Calculated properties

At the r2SCAN+rVV10 level, a (100)-oriented surface of perovskite calcium ferrate(IV) (Pnma) (10.5 Å thick layer) shows a surface formation energy of 1.24 J/m2.
At the GGA-PBEsol level, Zn substituting for Ag (site 3 of 4) in Pd3Ag7 (P-1) (1 in 21) shows an average DOS within approximately ±0.4 eV of the Fermi level of 0.308 states/eV per atom.
At the HSE12s level, a (001)-oriented surface of BaMgAg intermetallic (Pnma) (13.5 Å thick layer) shows an average DOS within approximately ±0.2 eV of the Fermi level of 0.646 states/eV per atom.
At the r²SCAN level, Si substituting for Ge in GdNiAl4Ge2 (R-3m) (1 in 8) shows an average DOS within approximately ±0.4 eV of the Fermi level of 0.217 states/eV per atom, a total magnetization of the cell of 28.01 μ_B and a max. atomic spin moment m$_s$ of 7.082 μ_B.
According to HSE, the (010) surface of Ir5Pt (Cmmm) (11.6 Å film) has an electron work function of 5.75 eV.
According to SevenNet-0+D3(BJ) (machine-learned potential), selenium on the iodine site (Se$_{\mathrm{I}}$) in beryllium zinc iodide BeZnI$_4$ (C2) (substitution level 1/24) has a substitution energy E$_{sub}$ of 1.30 eV.
At the HSE level, a (001)-oriented surface of TiW$_2$ intermetallic (I4/mmm) (19.0 Å thick layer) shows an electron work function of 3.99 eV.
According to HSEsol, nitrogen on the carbon site (N$_{\mathrm{C}}$) (site 1 of 3) in zirconium titanium carbide ZrTi$_5$C$_6$ (P-3m1) (substitution level 1/24) has an average DOS within approximately ±0.4 eV of the Fermi level of 0.110 states/eV per atom.
At the HSE level, the (110) surface of Ca2V2O7 (C2/m) (11.2 Å film) shows a surface formation energy of 0.51 J/m2.
At the r²SCAN level, S substituting for B in Pt3B (P6322) (1 in 6) shows a lattice constant a of 5.269 angstrom, a lattice parameter c of 4.703 angstrom, an average distance from the dopant site to its 6 nearest neighbors of 2.275 angstrom and a per-atom volume change ΔV/V$_0$ of 3.212 %.
According to HSE, Ir3Co4 (P-1) (remark: doubtful: the cells may be in different spin or electronic states, so their differences needn't come from the stated change) has a spin polarisation in the vicinity of the Fermi level of 16.69 % and a max. atomic spin moment m$_s$ of 2.139 μ_B.
At the HSE level, a (100)-oriented surface of RbAuSeS$_2$ (C2/c) (12.1 Å thick layer) shows a surface formation energy of 0.11 J/m2.
At the HSE12 level, the barium calcium silver sulfide Ba$_2$CaAg$_2$S$_4$ (C2/m) shows a theoretical min. direct gap of 2.806 eV.
According to GGA-PBEsol, a neutral V vacancy (8-fold site) in V4CrFe3 (P4/mmm) (32-atom cell) has an average DOS within approximately ±0.4 eV of the Fermi level of 1.055 states/eV per atom, a spin polarisation in the vicinity of the Fermi level of 10.42 % and a max. atomic spin moment m$_s$ of 0.412 μ_B.
At the BEEF-vdW level, the vanadium telluride VTe$_5$ (Cmcm) (remark: doubtful) shows a spin polarisation in the vicinity of the Fermi level of 45.59 %.
According to HSE, a neutral gallium-on-rhodium antisite defect (Ga$_{\mathrm{Rh}}$) in Sc$_3$RuRh$_2$Ga$_3$ intermetallic (P-62m) (27-atom cell, chemical potentials of the pure elements) (remark: doubtful: it includes the strain energy of another functional's geometry) has a ΔE$_f$ of 0.77 eV.